Simulation summary

Pb5GeSe6 (P-62m)
functional: DFT-HSE06
hole conductivity effective mass (directional harmonic mean): 0.162 m_e

Sb2SSe2 (R3m), sheet, 3 monolayers
functional: TASK
hole conductivity effective mass (directional harmonic mean): 0.967 m_e

CsAsF4 (C2)
functional: r²SCAN+SOC
remark: doubtful
hole conductivity effective mass (directional harmonic mean): 5.984 m_e

NbSe2IBr (P-1), sheet, 2 layers
functional: r²SCAN+D3(BJ)
remark: doubtful
hole conductivity effective mass (directional harmonic mean): 1.779 m_e

Cd6Zn6S9Te2Se (P31m)
functional: DFT-PBEsol
hole conductivity effective mass (directional harmonic mean): 0.276 m_e
ΔH_mix relative to Cd2Zn2S3Se (P3m1) and Cd2Zn2S3Te (P3m1): -1.589 meV/atom

HfSn2PtSe8 (Cm)
functional: r²SCAN+D3(BJ)
hole conductivity effective mass (directional harmonic mean): 0.537 m_e

CuLi4NBr2 (Immm)
functional: WC
remark: doubtful
hole conductivity effective mass (directional harmonic mean): 1.116 m_e

ScRbTe2 (P63/mmc)
functional: DFT-PBEsol
hole conductivity effective mass (directional harmonic mean): 0.314 m_e
G_Hill: 19.00 GPa
VRH Young's modulus: 47.70 GPa
C11: 55.38 GPa
C12: 20.83 GPa

GaAlK2Se4 (C2)
functional: AM05
hole conductivity effective mass (directional harmonic mean): 1.308 m_e
ΔH_mix relative to KGaSe2 (C2/c) and KAlSe2 (C2/c): 2.116 meV/atom

Mg2BrI3 (Pm), sheet, 2 monolayers
functional: DFT (LDA)
hole conductivity effective mass (directional harmonic mean): 0.489 m_e

AlSc2InO6 (Cm)
functional: DFT-r2SCAN
hole conductivity effective mass (directional harmonic mean): 3.319 m_e

InLuI6 (C2), sheet, 2 monolayers
functional: r²SCAN+D3(BJ)
remark: doubtful
hole conductivity effective mass (directional harmonic mean): 0.666 m_e

Zr2HfS3Se3 (Cm), sheet, 1-layer-thick film
functional: r²SCAN+D3(BJ)
hole conductivity effective mass (directional harmonic mean): 0.229 m_e

SrTeH6 (C2/m)
functional: DFT-r2SCAN
remark: doubtful
hole conductivity effective mass (directional harmonic mean): 0.610 m_e

TaTiScO6 (P42nm)
functional: GAM
hole conductivity effective mass (directional harmonic mean): 2.344 m_e

Hf4S4TeSe3, sheet
functional: DFT-PBEsol
hole conductivity effective mass (directional harmonic mean): 0.190 m_e